Simulation summary

formula  symmetry  system  functional  remark  result
Ti₂Ni₃  Cmcm, no. 63  -  HSE03  -  mean density of states in a window of roughly ±0.4 eV centred on EF 0.512 states/eV per atom
TiWPt2Al4  Pmm2  -  r2SCAN+SOC  -  mean density of states in a window of roughly ±0.4 eV centred on EF 0.498 states/eV per atom
Mg₃IrO₆  R3̄, no. 148  substitutional osmium impurity at the iridium site (site 2 of 2), 1/4 substitution  PBEsol  not the ground state; doubtful: two programs disagree under PBEsol  mean density of states in a window of roughly ±0.4 eV centred on EF 0.360 states/eV per atom; spin polarization near EF -35.45 %; total magnetic moment per cell 6.994 μB; largest atomic spin magnetic moment 1.197 μB
lead dioxide  Pnma, no. 62  substitutional niobium impurity at the lead site, doped with 12.5% niobium  WC  -  mean density of states in a window of roughly ±0.4 eV centred on EF 0.095 states/eV per atom
Mg2Ir2Ga  P4/mbm  neutral Ga-on-Mg antisite, 40-atom cell  HSE06  -  mean density of states in a window of roughly ±0.4 eV centred on EF 0.192 states/eV per atom
Ca₂Pt₃PdGe₄  P4̄m2, no. 115  neutral germanium vacancy (site 1 of 3), 30-atom host supercell  AM05  -  mean density of states in a window of roughly ±0.4 eV centred on EF 0.517 states/eV per atom
Ga₃BN₂P₂  P3m1, no. 156  neutral nitrogen vacancy (next to 4 Ga), 32-atom host supercell  r2SCAN  -  mean density of states in a window of roughly ±0.4 eV centred on EF 0.101 states/eV per atom
TiMoC2  R3m  -  WC  -  mean density of states in a window of roughly ±0.4 eV centred on EF 0.104 states/eV per atom
NbCo  P63/mmc  neutral Nb vacancy (16-fold site), 36-atom cell  r2SCAN  -  mean density of states in a window of roughly ±0.4 eV centred on EF 1.116 states/eV per atom
CaCoGa₄  Pmma, no. 51  -  SG4  -  mean density of states in a window of roughly ±0.4 eV centred on EF 0.326 states/eV per atom
CuAs₂Se  P3m1, no. 156  substitutional iron impurity at the copper site, 1/9 substitution  HSE06+D3(BJ)  -  mean density of states in a window of roughly ±0.4 eV centred on EF 0.334 states/eV per atom; spin polarization near EF 11.82 %; total magnetic moment per cell 3.245 μB; largest atomic spin magnetic moment 3.608 μB
TaWV2C4  P2/m  Mo substituting for W, 1 in 4  PBEsol  -  mean density of states in a window of roughly ±0.4 eV centred on EF 0.479 states/eV per atom
Ba₃Pt₇Ga₂  C2/m, no. 12  substitutional gold impurity at the platinum site (6-fold site), 1/21 substitution  BEEF-vdW  -  mean density of states in a window of roughly ±0.4 eV centred on EF 0.379 states/eV per atom
TiCoNiCu  F-43m  Rh substituting for Ni, 1 in 8  PBEsol  -  mean density of states in a window of roughly ±0.4 eV centred on EF 0.576 states/eV per atom
CuAu₃Ag₂In₄Sn₂  Fmm2, no. 42  -  LDA  -  mean density of states in a window of roughly ±0.4 eV centred on EF 0.341 states/eV per atom; ΔH_mix relative to Au₂AgIn₂Sn (P4̄m2) and Cu₂AgIn₂Sn (P4̄m2) -0.396 meV atom⁻¹
modified-fluorite ruthenium dioxide  -  substitutional aluminum impurity at the ruthenium site, 1/8 substitution  r2SCAN  -  mean density of states in a window of roughly ±0.4 eV centred on EF 0.529 states/eV per atom
ordered Hf₀.₅Zr₀.₅GeAs  P4mm, no. 99  neutral hafnium-on-zirconium antisite defect, 24-atom host supercell  r2SCAN  -  mean density of states in a window of roughly ±0.4 eV centred on EF 0.311 states/eV per atom
ScTa₂Al₄  I4/mmm, no. 139  -  r2SCAN  -  mean density of states in a window of roughly ±0.4 eV centred on EF 0.422 states/eV per atom
NiCu₃  P4/mmm, no. 123  -  PBEsol+U  -  mean density of states in a window of roughly ±0.4 eV centred on EF 0.402 states/eV per atom
RhSn  P3̄m1, no. 164  substitutional cobalt impurity at the rhodium site, 1/18 substitution  PBEsol  -  mean density of states in a window of roughly ±0.4 eV centred on EF 0.433 states/eV per atom
Ca₂Cu₄Si₃P  P4mm, no. 99  -  PBEsol  -  mean density of states in a window of roughly ±0.4 eV centred on EF 0.259 states/eV per atom
platinum monoboride  R3̄m, no. 166  substitutional palladium impurity at the platinum site, 1/14 substitution  MS1  -  mean density of states in a window of roughly ±0.4 eV centred on EF 0.221 states/eV per atom
VNi₂Al  P4/mmm, no. 123  neutral vanadium-on-nickel antisite defect, 32-atom host supercell  PBEsol  -  mean density of states in a window of roughly ±0.4 eV centred on EF 0.874 states/eV per atom
YFe3Ni2  P6/mmm  neutral Y-on-Fe antisite, 36-atom cell  r2SCAN  -  mean density of states in a window of roughly ±0.4 eV centred on EF 0.780 states/eV per atom; spin polarization near EF -54.22 %; total magnetic moment per cell 47.81 μB; largest atomic spin magnetic moment 2.871 μB